Al7N2P3As2 in Cm | GFN1-xTB (tight binding) | volume: 18.4 Å³ per atom